Calculated properties

## Sr2SnBiAs (P2_1/m)
DFT-HSE06 results
calculated smallest valence-to-conduction band separation at the same k-point: 0.81 eV
bandgap calculated with spin–orbit coupling (SOC): 0.21 eV
calculated minimum vertical band gap in the presence of SOC: 0.63 eV

## Na3Sc2InO6 (C2/m)
DFT-HSE06 results
calculated smallest valence-to-conduction band separation at the same k-point: 5.37 eV
bandgap calculated with spin–orbit coupling (SOC): 5.24 eV